Ba₂ZnGe₃ (P6₃/mmc) / r2SCAN meta-GGA / electric field gradient (EFG) Vzz at barium nuclei -1.37 ×10²¹ V/m² / Ba quadrupolar asymmetry parameter ηQ 0.00 / Ba quadrupolar coupling constant CQ (absolute value) 7.83 MHz / position of the highest-frequency peak in the barium NQR spectrum 3.92 MHz / electric field gradient (EFG) Vzz at zinc nuclei 10.9 ×10²¹ V/m² / Zn quadrupolar asymmetry parameter ηQ 0.00
BeCdSi₂P₄ (I4̄) / r2SCAN meta-GGA / Bader partial charge averaged over Be sites 1.61 e / Bader partial charge averaged over Cd sites 0.59 e / Bader partial charge averaged over Si sites 2.11 e / Bader partial charge averaged over P sites -1.60 e
ZrPd₉Au₂ (P4/mmm) / r2SCAN meta-GGA / Fermi-level density of states 0.72 per eV per atom
CsFe(CO₃)₂ (R3̄) / r2SCAN+U / formation enthalpy -1.7 eV/atom
Sr₂Cu₄GeAs₃ (P4̄m2) / r2SCAN meta-GGA / Ge quadrupolar coupling constant CQ (absolute value) 85.0 MHz / position of the highest-frequency peak in the germanium NQR spectrum 14.2 MHz
Y4MgZn3 (Pmmm) / r2SCAN meta-GGA / Y 4d PDOS per atom integrated over occupied states 2.5 / normalized first moment of the occupied Y 4d projected density of states about EF -1.52 eV / Zn 3d PDOS per atom integrated over occupied states 9.9 / normalized first moment of the occupied Zn 3d projected density of states about EF -7.09 eV
VMnSi₄ (C2/m) / r2SCAN meta-GGA / product of resistivity and electron mean free path along the least favourable axis 28.0 ×10⁻¹⁶ Ω m² / spin polarization of the current 14 %
K₂MnSnBr₆ (R3̄) / r2SCAN+U+rVV10 / effective mass of electrons 0.86 m_e